Computed values

1. Fe4VSe5 (space group P21/c): r2SCAN+rVV10 mass per unit volume 5.31 g/cm3, energy above the convex hull of competing phases 59 meV per atom, cohesion energy 4.28 eV per atom, DOS at EF 0.34 per eV per atom
2. Mn3Ru4Ir9 (space group R-3m): DFT (r2SCAN) ΔEf -0.15 eV per atom
3. BaHfAl (space group Pnma): DFT (r2SCAN) volume per atom 30.2 Å3/atom
4. YMgRh2IrZn (space group P3m1): DFT (r2SCAN) ΔEf -0.53 eV per atom
5. (100)-oriented Nb2Mo2O11 surface (space group Cm): DFT (r2SCAN) (remark: may be polar) surface formation energy 0.77 J/m^2
6. Ti2MoFe6 (space group P-62m): DFT (r2SCAN) ΔEf -0.08 eV per atom
7. NiGeO2 (space group P1): hybrid DFT (HSE06) ΔEf -1.17 eV per atom
8. Hg2Ni2O7 (space group Fd-3m): DFT (r2SCAN) maximum magnetic moment on an individual atom 0.38 μB, magnetic polarization J 0.20 T, absolute DOS spin polarization at EF 97 %, energy advantage of parallel spin alignment over the best alternative arrangement 15 meV per magnetic atom